First-principles data

HfO2 in Pca21, F on O's site next to Zr on Hf's site, in its lowest form at each charge by DD-r2SCAN (remark: not checked against measurements) => relaxation volume of the defect with charge +1, electron chemical potential at the VBM 0.9 Å³, V_rel (q = +1, EF = CBM) 2.7 Å³, ∂E^f/∂ε_biax, (001) plane, tensile ε > 0, q = +1, EF = VBM -17 meV/%, dE^f/dε under [100] uniaxial tension, charge state +1, EF = EV -25 meV/%
Hf1 O4 Zr1 in Pc, Ti–Ga complex (Ti_Hf–Ga_Hf), alloy with ordered site occupancies, energetically preferred defect structure taken separately for each charge by r2SCAN (remark: not checked against measurements) => relaxation volume of the defect with charge -1, electron chemical potential at the VBM -2.4 Å³, V_rel (q = -1, EF = CBM) -4.5 Å³, ∂E^f/∂ε_biax, (001) plane, tensile ε > 0, q = -1, EF = VBM 24 meV/%, dE^f/dε under [100] uniaxial tension, charge state -1, EF = EV -16 meV/%
w-AlN, Zr–Hf complex (Zr_Al–Hf_Al), most stable geometry for each charge state by r2SCAN (remark: not checked against measurements) => relaxation volume of the defect with charge -1, electron chemical potential at the VBM 18.7 Å³, V_rel (q = -1, EF = CBM) 12.0 Å³, ∂E^f/∂ε_biax, (001) plane, tensile ε > 0, q = -1, EF = VBM -645 meV/%, rate of change of the formation energy with uniaxial-stress tensile strain along [100], q = -1, Fermi energy at the valence band edge, lowest value over orientations -258 meV/%, max. dE_f/dε over orientations (uniaxial stress ∥ [100], tensile ε > 0, q = -1, EF = E_VBM) -216 meV/%
zinc-blende InP in F-43m, Ga interstitial (Ga_i), in the lowest-energy configuration along its migration path by HSE06 (remark: the same calculation in r2SCAN missed its lab check) => relaxation volume of the defect with charge +3, electron chemical potential at the VBM 26.1 Å³, V_rel (q = +3, EF = CBM) 68.6 Å³